[rigid-ion Morse (force field)] ZrSi2O6 (space group C222), biaxially strained by -1.5% in the (100) plane: volume = 17.5 A^3/atom
[r2SCAN meta-GGA] InAlN2 (space group P3m1), pressurized to 1.5 GPa: volume = 12.8 A^3/atom
[GGA-PBE] zinc-blende mercury telluride, -1.6% [110] uniaxial strain: density ρ = 7.434 g/cm³, average nearest-neighbour interatomic distance = 2.875 angstrom, shortest Te–neighbor distance in the first coordination shell = 2.875 angstrom, longest Te bond length in the first coordination shell = 2.879 angstrom, mean transverse strain ε_trans = 0.524 % [measured: unstrained HgTe (F-43m): density 8.17 g/cm³]
[r2SCAN meta-GGA] barium sulfide (space group P63/mmc), initial structure: wurtzite: calculated VBM–CBM gap = 2.90 eV [measured: BaS (rock salt, Fm-3m): band gap 3.8 eV]
[r2SCAN meta-GGA] Ti4GeSi7 (space group C2): cell length a = 8.561 angstrom, b = 8.281 angstrom, lattice parameter c = 4.811 angstrom, density ρ = 4.485 g/cm³, average nearest-neighbour interatomic distance = 2.531 angstrom, β (conventional cell) = 90.04 °
[GGA-PBEsol] TiReS2Se2 (space group P-6m2): density of states within about 0.2 eV of the Fermi energy = 0.568 states/eV per atom
[GGA-PBEsol] GeSiO4 (space group P21): electron effective mass = 0.56 m0
[GGA-PBE] CuInIr4O8 (space group F-43m), -1.2% [110] uniaxial strain: volume = 12.6 A^3/atom